Computed values

tetragonal Ag4S4Te (I4/m, #87) / DFT-r2SCAN / volume-normalized absorption cross section of a small nanosphere in water (400–700 nm) 11 μm²/μm³ / volume-normalized absorption cross section of a small nanosphere in water (700–1350 nm) 18 μm²/μm³
tetragonal FeIr9Rh2 (P4/mmm, #123) / DFT-r2SCAN / Fe 3d projected DOS at the Fermi level (states/eV per Fe atom) 0.46 / Rh 4d projected DOS at the Fermi level (states/eV per Rh atom) 0.88 / Ir 5d projected DOS at the Fermi level (states/eV per Ir atom) 0.86
tetragonal In3NbTi4 (I4/mmm, #139) / DFT-r2SCAN / average net Bader charge per Ti atom 0.93 e / average net Bader charge per Nb atom -0.66 e / average net Bader charge per In atom -1.02 e
orthorhombic AsBiPd3 (Immm, #71) / DFT-r2SCAN / Im ε_inter at ħω = 0.5 eV 114 / Im ε_inter at ħω = 0.75 eV 66 / Im ε_inter at ħω = 1 eV 40 / Im ε_inter at ħω = 1.25 eV 33 / Im ε_inter at ħω = 1.5 eV 25 / Im ε_inter at ħω = 2 eV 17
Ti6Pd7Al16 (Fm-3m) / DFT-r2SCAN / formation energy per atom -0.68 eV/atom
YMgPdIn (F-43m) / DFT-r2SCAN (remark: metallic, and in good metals electrons carry most of the heat) / B/G 4.18 / longitudinal speed of sound 3.91 km/s / v_t 1.67 km/s / mean sound velocity v_m 1.88 km/s / Debye temperature T_D 202 K / minimum lattice thermal conductivity κ_min 0.53 W m-1 K-1
Ti2Rh9Sn (P4/mmm) / DFT-r2SCAN / calculated band gap 0.00 eV
CsRbCO3 (C2/c) / DFT-r2SCAN / atomic volume 19.1 Å3/atom
monoclinic CSSc4Se2 (P2/m, #10) / DFT-r2SCAN / volume-normalized absorption cross section of a small nanosphere in water (400–700 nm) 14 μm²/μm³ / volume-normalized absorption cross section of a small nanosphere in water (700–1350 nm) 13 μm²/μm³
trigonal Mo2Ta3W4 (P-3m1, #164) / DFT-r2SCAN / Ta 5d projected DOS at the Fermi level (states/eV per Ta atom) 0.33 / W 5d projected DOS at the Fermi level (states/eV per W atom) 0.30 / Mo 4d projected DOS at the Fermi level (states/eV per Mo atom) 0.30
rhombohedral Al3MnPt4 (R-3m, #166) / DFT-r2SCAN / bare Drude plasma energy 6.08 eV / minimum Drude plasma frequency over polarization directions 5.03 eV / lowest plasmon energy 19.68 eV / −ε′/ε″ (633 nm) 0.89 / solar absorptivity of the opaque material 32 % / daylight transmission at 10 nm thickness 43 %
hexagonal CaCo2Ga9 (P6/mmm, #191) / DFT-r2SCAN / G 49.5 GPa / elastic modulus (E) 125 GPa / Poisson's ratio 0.26 / ρ 6.51 g/cm3 / hydrostatic bulk modulus 87.6 GPa / A^U 0.11
Zr5Pb3 (P63/mcm) / DFT-r2SCAN / bare Drude plasma energy 2.41 eV / minimum Drude plasma frequency over polarization directions 1.96 eV / lowest plasmon energy 15.58 eV / solar absorptivity of the opaque material 49 % / daylight transmission at 10 nm thickness 24 % / spectral extent of optical hyperbolicity 0.00 eV
tetragonal Cl2F4K2Sn (I4/mmm, #139) / DFT-HSE06 / calculated direct gap E_g^dir 6.22 eV / calculated electronic band gap E_g with SOC included 6.08 eV / calculated smallest direct gap including spin–orbit coupling (SOC) 6.19 eV
Sr3CaBi2 (Ibam) / r2SCAN+rVV10 / conduction-band effective mass 0.67 m₀
tetragonal TiVZn2 (P4/mmm, #123) / DFT-r2SCAN / Ti–V nearest-neighbor distance 2.71 Å / smallest zinc–zinc separation d_min 2.71 Å
hexagonal Ir2RhZn3Zr3 (P-62m, #189) / DFT-r2SCAN / formation energy per atom -0.72 eV/atom
trigonal FeO6OsRa (P312, #149) / r2SCAN+U shifted to the HSE06 gap / zero-frequency electronic refractive index 2.31 / ε_inf 5.35 / index of refraction n for 589 nm light 2.54 / Δn(λ → ∞) 0.088 / Δn at 589 nm 0.121 / direct optical absorption onset E_onset at 1 μm⁻¹ 1.32 eV
LaAl3 (Cmcm) / DFT-r2SCAN / Bader volume averaged over La sites 24.4 Å3 / Bader volume averaged over Al sites 21.1 Å3
Pd5Cu (C2/m) / DFT-r2SCAN / C46 -21.8 GPa
trigonal O6PdRbTe (P312, #149) / DFT-r2SCAN / rubidium 4p occupation number per atom 6.0 / normalized first moment of the occupied Rb 4p projected density of states about E_F -8.06 eV / palladium 4d occupation number per atom 7.7 / normalized first moment of the occupied Pd 4d projected density of states about E_F -4.00 eV / tellurium 5s occupation number per atom 0.7 / normalized first moment of the occupied Te 5s projected density of states about E_F -9.18 eV
monoclinic CdNa4Se6Si2 (C2, #5) / DFT-r2SCAN / Bader volume averaged over Na sites 9.9 Å3 / Bader volume averaged over Cd sites 18.6 Å3 / Bader volume averaged over Si sites 10.7 Å3 / Bader volume averaged over Se sites 38.9 Å3
monoclinic Cd2CeMnO6 (P21/c, #14) / r2SCAN+U / atomic volume 12.2 Å3/atom
tetragonal LaSbZr (I4/mmm, #139) / r2SCAN+rVV10 / principal component of the electric field gradient at the lanthanum site -2.09 ×10²¹ V/m² / EFG asymmetry (La) 0.00 / abs(C_Q) for La 10.4 MHz / highest La NQR frequency 2.23 MHz / principal component of the electric field gradient at the zirconium site 1.05 ×10²¹ V/m² / EFG asymmetry (Zr) 0.91
orthorhombic GaGe3La2 (Fmmm, #69) / DFT-r2SCAN / La 5d projected DOS at the Fermi level (states/eV per La atom) 0.47 / La 4f projected DOS at the Fermi level (states/eV per La atom) 0.14 / Ga 4s projected DOS at the Fermi level (states/eV per Ga atom) 0.070 / Ga 4p projected DOS at the Fermi level (states/eV per Ga atom) 0.22 / Ge 4s projected DOS at the Fermi level (states/eV per Ge atom) 0.090 / Ge 4p projected DOS at the Fermi level (states/eV per Ge atom) 0.26
orthorhombic GaInLa (Imma, #74) / DFT-r2SCAN / real dielectric function ε_1(633 nm) 3.0 / ε″(633 nm) 15
orthorhombic AuCuPtZn (Pmmm, #47) / DFT-r2SCAN / Cu–Au nearest-neighbor distance 2.67 Å / Pt–Zn nearest-neighbor distance 2.67 Å
La2PtAu (Amm2) / DFT-r2SCAN / formation energy per atom -1.08 eV/atom
Au7In2Bi (Cmmm) / DFT-r2SCAN / volume-normalized absorption cross section of a small nanosphere in water (400–700 nm) 17 μm²/μm³ / volume-normalized absorption cross section of a small nanosphere in water (700–1350 nm) 3.0 μm²/μm³
monoclinic BiPd4Pt2 (C2/m, #12) / DFT-r2SCAN / average net Bader charge per Pd atom -0.07 e / average net Bader charge per Pt atom -0.23 e / average net Bader charge per Bi atom 0.76 e
triclinic C12H15NO4 (P-1, #2) / DFT-HSE06 / calculated direct gap E_g^dir 2.40 eV / calculated electronic band gap E_g with SOC included 2.35 eV
monoclinic C20H10O2 (C2/c, #15) / r2SCAN+rVV10 / average net Bader charge per C atom 0.09 e / average net Bader charge per H atom 0.06 e / average net Bader charge per O atom -1.18 e